Compound & Space group & Case & Method & Distance from Cu to its farthest first-shell neighbor [Å] & out-of-plane strain ε⊥ for the (001) orientation [%] \\
\hline
Cu3PS4 & Pm & +0.8% biaxial strain in the (001) plane & r2SCAN & 2.362 & -0.671 \\